Task: estimate the DFT (PBEsol) result for Y2Ir2Co (Immm) (at 10 GPa).
Answer: magnetic moment 0.2 μB per atom